First-principles data

HSE06 run on LuSc2N [R-3m] finished: volume = 19 Å³/atom
mBEEF run on WPt2S2Se4 [P3m1] finished: calculated band gap = 0.0 eV
r2SCAN run on Ag3 S3 Se1 V1 [No. 160] (remark: doubtful) finished: mean electron mass = 3.98 m_e
r2SCAN run on ordered In0.4Al0.6As [No. 119] finished: lattice constant a = 4.131 Å, lattice constant c = 29.25 Å, density = 4.560 g/cm³, mean distance to the nearest neighbour = 2.502 Å
PBEsol run on Au2 Ca1 S3 Sn1 Te1 [No. 8] finished: bulk modulus = 44 GPa
r2SCAN50 run on Ba2ZnO3 [Pnma], on the lattice of Sr2ZnO3 finished: calculated smallest direct gap = 7.534 eV
PET-OMAD-S (machine-learned potential) run on ordered CuIn0.5Ga0.5Se2 [No. 82] finished: transverse speed of sound in a polycrystal = 2.006 km/s, elastic Debye temperature = 236.6 K
PBEsol run on O4 Si1 Ti1 [No. 82], -1.5% biaxial strain in the (001) plane (remark: doubtful: the cell's symmetry or starting geometry may have kept it from a lower structure) finished: energy relative to the unstrained cell = 2.530 meV/atom, mean in-plane stress, positive in tension = -1.203 GPa
rVV10 run on Te3 Ti1 [No. 11] finished: energy of formation = -0.4 eV/atom
PBEsol run on Al1 Cu1 Pt1 Ru1 [No. 216] (remark: without LO-TO splitting) finished: top optical phonon = 310 cm-1
PBEsol run on Ba5 S1 Se3 Sr1 Te2 [No. 8] finished: bulk modulus = 38 GPa
LDA run on Pd1 Te1 Y2 [No. 166] finished: density of states within about 0.2 eV of the Fermi level = 0.651 states/eV per atom, mean Fermi velocity = 3.259 10⁵ m/s